Compound	Space group	Case	Functional	Result
ordered In0.2Ga0.8P0.6Sb0.4	R3m	+3% biaxial strain in the (0001) plane	SG4	atomic volume 25.4 Å³/atom
Li2MgZnAs2	P-4m2	-	HSE06	lowest ω_opt(Γ) (< 0 if imaginary) 105.5 cm-1
barium strontium tin sulfide BaSrSnS4	Ama2	-	PBEsol	orientationally averaged electronic relative permittivity ε_r,∞ 5.424; zero-frequency electronic refractive index (directional average) 2.329
InAlGa2PSb3	Cm	-	PET-OMat-S (machine-learned potential)	formation energy per atom -0.16 eV atom⁻¹